{"formula": "Sc3Mg2Pd4", "sg": "P-3m1", "xc": "DFT-r2SCAN", "Re ε_r at 633 nm wavelength": -4.7, "imaginary part of the dielectric constant at a wavelength of 633 nm": 9.0}
{"formula": "double perovskite Ba2ZnOsO6", "xc": "DFT-r2SCAN", "Re ε_r at 633 nm wavelength": 6.3, "imaginary part of the dielectric constant at a wavelength of 633 nm": 0.29}